First-principles data

Q: What does RPBE on rescaled rev-vdW-DF2 geometries give for iridium incorporated at one lattice site of the silicon plane that terminates the (112) surface of tetragonal WSi2 (Ir relaxes off the site) (remark: the same calculation in rev-vdW-DF2 missed its lab check on pure metals; metastable, as the impurity lies over 1 eV lower away from the site)?
A: The ΔE_sub (Ir from Ir(s), Si to Si(s)) is 0.86 eV and the segregation energy relative to the equivalent site 4.4 Å below the surface (negative if this site is favored) is -1.36 eV.

Q: What does r2SCAN+rVV10 on rescaled rev-vdW-DF2 geometries give for Zr substituting for one Ti atom 2.2 Å below the (100) surface of TiN (remark: the same calculation in rev-vdW-DF2 missed its lab check on pure metals)?
A: The ΔE_sub (Zr from Zr(s), Ti to Ti(s)) is 0.77 eV and the segregation energy relative to the equivalent site 4.2 Å below the surface (negative if this site is favored) is 0.21 eV.

Q: What does RPBE on rescaled rev-vdW-DF2 geometries give for Sb in place of one Ti atom in the top plane of the Si/Ti-terminated C54-TiSi2(131) surface (axes a < b < c) (remark: the same calculation in rev-vdW-DF2 missed its lab check on pure metals; metastable, as the impurity lies lower away from the site)?
A: The substitutional impurity formation energy (μ_Sb set by gaseous SbH3 minus 3/2 H2, μ_Ti by bulk solid Ti) is 0.23 eV and the segregation energy relative to the equivalent site 4.6 Å below the surface (negative if this site is favored) is -3.24 eV.

Q: What does RPBE on rescaled rev-vdW-DF2 geometries give for substitutional Zn at the Si site 5.0 Å below the Si/Ti-terminated TiSi(210) surface (axes b < c < a) (remark: the same calculation in rev-vdW-DF2 missed its lab check on pure metals)?
A: The ΔE_sub (Zn from Zn(s), Si to Si(s)) is 1.19 eV.

Task: estimate the BEEF-vdW on rescaled rev-vdW-DF2 geometries result for substitutional Sn at the Mo site 4.6 Å below the Mo/Si-terminated (110) surface of tetragonal MoSi2 (remark: the same calculation in rev-vdW-DF2 missed its lab check on pure metals).
Answer: formation energy of substitutional Sn on the Mo site (relative to bulk solid α-Sn and Mo) 5.75 eV

Q: What does rev-vdW-DF2 give for one In atom filling a single Si vacancy in the uppermost plane of the Ni/Si-terminated NiSi (010) facet (axes b < a < c) (remark: this method missed its lab check on pure metals)?
A: The substitutional impurity formation energy (μ_In set by gaseous InH3 minus 3/2 H2, μ_Si by bulk solid Si) is -2.35 eV and the segregation energy relative to the equivalent site 5.0 Å below the surface (negative if this site is favored) is -1.65 eV.

Task: estimate the RPBE on rescaled rev-vdW-DF2 geometries result for substitutional H at a lattice site 5.2 Å below the ferromagnetic Ni(100) surface (H sits at the side of the vacancy, whose formation is included) (remark: the same calculation in rev-vdW-DF2 missed its lab check on pure metals).
Answer: energy to substitute H for Ni, with H from ½ H2(g) and Ni returned to ferromagnetic Ni(s) 1.36 eV

Task: estimate the RPBE on rescaled rev-vdW-DF2 geometries result for a single iridium solute atom on a substitutional site 2.1 Å below the (0001) surface of ruthenium (remark: the same calculation in rev-vdW-DF2 missed its lab check on pure metals).
Answer: ΔE_sub (Ir from Ir(s), Ru to Ru(s)) -0.07 eV and segregation energy relative to the equivalent site 4.2 Å below the surface (negative if this site is favored) 0.17 eV

Task: estimate the BEEF-vdW on rescaled rev-vdW-DF2 geometries result for Mg in place of one Mo atom 5.2 Å below the Mo(111) surface (remark: the same calculation in rev-vdW-DF2 missed its lab check on pure metals).
Answer: ΔE_sub (Mg from Mg(s), Mo to Mo(s)) 1.27 eV

Q: What does rev-vdW-DF2 give for Ag in place of one Ni atom 1.4 Å below the Al-terminated NiAl(100) surface (remark: this method missed its lab check on pure metals; the clean slab may be magnetic; metastable, as a structure with a displaced host atom lies lower)?
A: The reaction energy for substituting Ag for Ni, consuming solid Ag and forming ferromagnetic solid Ni is 1.55 eV.

Task: estimate the BEEF-vdW on rescaled rev-vdW-DF2 geometries result for the Al-terminated Al3Ti(110) surface with one Al atom at 5.4 Å depth replaced by H (H sits at the side of the vacancy, whose formation is included) (remark: the same calculation in rev-vdW-DF2 missed its lab check on pure metals).
Answer: E_subst(H_Al) relative to ½ H2(g) and Al(s) 2.37 eV

Task: estimate the PBEsol on r2SCAN geometries result for amorphous Mo2C with one Mo atom replaced by P (mean over sites) (remark: not checked against measurements; a learned potential made the glass).
Answer: formation energy of the substitutional atom, bulk P and Mo references -0.49 eV